La2Ir2RuNi in C2/m, #12; GGA-PBEsol; La2Ru3Ni–La2Ir3Ni mixing energy (R-3m endmembers as reference) 4.584 meV atom⁻¹
La2IrRu2Ni in C2/m, #12; LAK (remark: doubtful: it includes the strain energy of another functional's geometry); La2Ru3Ni–La2Ir3Ni mixing energy (R-3m endmembers as reference) -8.625 meV atom⁻¹